## Ga₃NBi₂ [P4/mmm]
PET-OMAD-S (machine-learned potential) results
volume: 20.1 Å³ per atom

## Au2MgZn [P4/mmm]
r2SCAN meta-GGA results
mean density of states in a window of roughly ±0.2 eV centred on E_F: 0.233 states/eV per atom
average Fermi velocity: 13.31 10⁵ m/s

## SnGeSe [P4/nmm]
r2SCAN meta-GGA results
mass per unit volume: 6.261 g/cm^3
average nearest-neighbor distance: 2.780 Å
unit-cell parameter a: 3.708 Å
c-axis lattice parameter: 10.43 Å
mean distance between the tin site and the 9 closest atoms: 3.122 Å

## C₂H₁₂Ga₂N₂ [P2₁/c], at 1 GPa
HSE06+BSE results
binding energy of the first direct exciton: 1.132 eV
lowest bright exciton energy: 5.026 eV
BSE refractive index at 589 nm: 1.865

## CoCu₃ [Pm3̄m]
PET-OMat-S (machine-learned potential) results
bulk modulus B_0: 150 GPa

## MgCdY₆Si₄ [P4/mmm]
DFT-LDA results
mean density of states in a window of roughly ±0.4 eV centred on E_F: 0.841 states/eV per atom

## BeZn₂Se₂Te [P3m1]
DFT-LDA results
remark: doubtful: it includes the strain energy of another functional's geometry
formation energy from the elements: -0.58 eV/atom

## ScPt₂Zn [Fm3̄m]
DFT (PBEsol) results
mass per unit volume: 13.32 g/cm^3
average nearest-neighbor distance: 2.726 Å
unit-cell parameter a: 6.295 Å
mean distance between the platinum site and the 8 closest atoms: 2.726 Å